First-principles data

Task: estimate the r2SCAN+rVV10 result for an inhibitor layer of methoxytrimethylsilane (bound by SiMe3(OMe) → SiC4H11O* + ½ H2) on bare W(110) surface (cell footprint 1.48 nm²) (remark: this method missed its lab check on layers' densities and losses).
Answer: reaction energy per additional molecule on increasing the coverage from 0 to 0.7 nm⁻² -1.34 eV and reaction energy per additional molecule on increasing the coverage from 0.7 to 1.3 nm⁻² -1.18 eV

Task: estimate the optB88-vdW//r2SCAN+rVV10 result for an inhibitor layer of 1,3-dimethylimidazol-2-ylidene (bound by IMe → C5H7N2* + ½ H2) on clean (100)-oriented TiN surface (cell footprint 1.78 nm²) (remark: r2SCAN+rVV10 missed its lab check on layers' densities and losses).
Answer: reaction energy per additional molecule on increasing the coverage from 0 to 0.6 nm⁻² -1.38 eV, reaction energy per additional molecule on increasing the coverage from 0.6 to 1.1 nm⁻² -1.57 eV, reaction energy per additional molecule on increasing the coverage from 1.1 to 1.7 nm⁻² -1.58 eV, reaction energy per additional molecule on increasing the coverage from 1.7 to 2.2 nm⁻² -1.62 eV, reaction energy per additional molecule on increasing the coverage from 2.2 to 2.8 nm⁻² -1.65 eV and reaction energy per additional molecule on increasing the coverage from 2.8 to 3.4 nm⁻² -1.38 eV

Task: estimate the HSE06-D3(BJ)//r2SCAN+rVV10 result for an inhibitor layer of acetylacetone (enol) (bound by Hacac + OH* → C5H7O2* + H2O) on amorphous HfO2 with 6.7×10¹⁴ OH/cm² (cell footprint 1.19 nm²) (remark: r2SCAN+rVV10 missed its lab check on layers' densities and losses; one patch of a glass that a learned potential made).
Answer: reaction energy per additional molecule on increasing the coverage from 0 to 0.8 nm⁻² -0.68 eV, reaction energy per additional molecule on increasing the coverage from 0.8 to 1.7 nm⁻² -0.64 eV, reaction energy per additional molecule on increasing the coverage from 1.7 to 2.5 nm⁻² -0.72 eV, reaction energy per additional molecule on increasing the coverage from 2.5 to 3.3 nm⁻² -0.35 eV and reaction energy per additional molecule on increasing the coverage from 3.3 to 4.2 nm⁻² 0.62 eV

Q: What does r2SCAN+rVV10 give for an inhibitor layer of (dimethylamino)dimethyl(3,3,3-trifluoropropyl)silane (bound by SiMe2(C2H4CF3)(NMe2) + H* → SiC5H10F3* + C2H7N) on amorphous SiO2 with 4.1×10¹⁴ OH/cm² (cell footprint 1.45 nm²) (remark: this method missed its lab check on layers' densities and losses; one patch of a glass that a learned potential made; the slab has a lower form)?
A: The reaction energy per additional molecule on increasing the coverage from 0 to 0.7 nm⁻² is -1.22 eV, the reaction energy per additional molecule on increasing the coverage from 0.7 to 1.4 nm⁻² is -1.17 eV, the reaction energy per additional molecule on increasing the coverage from 1.4 to 2.1 nm⁻² is -1.05 eV and the reaction energy per additional molecule on increasing the coverage from 2.1 to 2.8 nm⁻² is -0.65 eV.

Task: estimate the RPBE//r2SCAN+rVV10 result for an inhibitor layer of octylphosphonic acid (bound by OctPO3H2 → PC8H18O3* + ½ H2) on bare Mo(110) surface (cell footprint 1.54 nm²) (remark: r2SCAN+rVV10 missed its lab check on layers' densities and losses; its electronic state is in doubt).
Answer: reaction energy per additional molecule on increasing the coverage from 5.9 to 6.5 nm⁻² 14.54 eV

Q: What does r2SCAN+rVV10 on rev-vdW-DF2 geometries give for an ordered monolayer of the phosphonic acid C8H19O3P (R-PO(OH)2 → RPO3H* + H*, R = octyl, H* on a surface anion) on bare wurtzite ZnO(10-10) (remark: not checked against measurements; a small difference, which magnifies errors; at one density or more, protons moved, so the layer isn't quite the equation's product)?
A: The differential reaction energy per molecule from 2.39 to 2.98 molecules/nm² (negative = favorable) is -4.1 eV.

Task: estimate the rev-vdW-DF2 result for an ordered monolayer of the phosphonic acid C8H19O3P (R-PO(OH)2 → RPO3H* + H*, R = octyl, H* on a surface anion) on pristine (101) face of TiO2 in the anatase structure (remark: not checked against measurements; a small difference, which magnifies errors; at one density or more, protons moved, so the layer isn't quite the equation's product).
Answer: differential reaction energy per molecule from 3.45 to 5.17 molecules/nm² (negative = favorable) -1.9 eV

Q: What does r2SCAN+rVV10 give for an inhibitor layer of methanethiol (bound by MeSH → CH3S* + ½ H2) on bare Cu(111) surface (cell footprint 1.48 nm²) (remark: this method missed its lab check on layers' densities and losses)?
A: The reaction energy per additional molecule on increasing the coverage from 4 to 4.7 nm⁻² is -1.22 eV, the reaction energy per additional molecule on increasing the coverage from 4.7 to 5.4 nm⁻² is -1.30 eV, the reaction energy per additional molecule on increasing the coverage from 5.4 to 6.1 nm⁻² is -1.31 eV and the reaction energy per additional molecule on increasing the coverage from 6.1 to 6.7 nm⁻² is 0.19 eV.